First-principles data

## amorphous In-Ga-Zn oxide (In:Ga:Zn = 4:2:3), O atom (of those within 4 Å) whose 1s level changes most at an O vacancy (charge 0)
r2SCAN with half a core hole results
remark: such values missed their lab check; a learned potential made the glass; some sites may ionize in a larger cell; some sites include a lasting rearrangement of the glass
spread (1 s.d.) of the shift in the centre of gravity of the O K-edge absorption among 23 sites: 0.21 eV
averaged shift in the mean absorption energy of the O K edge relative to the same atom without the defect, 3 sites bonded to 2 In, 1 Ga and 1 Zn: -0.21 eV
shift in the centre of gravity of the O K-edge absorption with respect to the same atom in the absence of the defect, mean across the 4 sites with 3 In and 1 Zn bonded neighbours: -0.18 eV
averaged shift in the mean absorption energy of the O K edge relative to the same atom without the defect, 4 sites bonded to 1 In, 1 Ga and 1 Zn: 0.10 eV